Computed values

We ran Boltzmann equation in PET-OMat, on a structure that the potential relaxed and DFT didn't on Mg2NiO3 (Immm) (temperature: 300, grain: 20) and found that its directionally averaged lattice contribution to the thermal conductivity at room temperature (MLFF + BTE) is 24.98 W/mK, its lattice thermal conductivity (LTC) along the highest-LTC direction, MLFF-based BTE, 300 K is 26.73 W/mK, its κL along the lowest-κ direction at room temperature (MLIP, BTE) is 22.54 W/mK, its ratio of largest to smallest principal lattice thermal conductivity at room temperature from the phonon Boltzmann equation with a machine-learnt potential is 1.19, its Tr(κL)/3 of the isotope-pure crystal at room temperature from the phonon Boltzmann equation with an ML interatomic potential is 26.02 W/mK and its MLIP-predicted mean relative line width of the phonon modes at room temperature from the Peierls-Boltzmann equation is 1.23 %.
When Na3AgMgTeO6 (C2) (temperature: 300) is calculated with Boltzmann equation in PET-MAD, on a structure that the potential relaxed and DFT didn't, the directionally averaged lattice contribution to the thermal conductivity at room temperature (MLFF + BTE) is 2.32 W/mK, the lattice thermal conductivity (LTC) along the highest-LTC direction, MLFF-based BTE, 300 K is 2.82 W/mK, the κL along the lowest-κ direction at room temperature (MLIP, BTE) is 1.86 W/mK, the ratio of largest to smallest principal lattice thermal conductivity at room temperature from the phonon Boltzmann equation with a machine-learnt potential is 1.51, the Tr(κL)/3 of the isotope-pure crystal at room temperature from the phonon Boltzmann equation with an ML interatomic potential is 2.33 W/mK and the MLIP-predicted mean relative line width of the phonon modes at room temperature from the Peierls-Boltzmann equation is 2.97 %.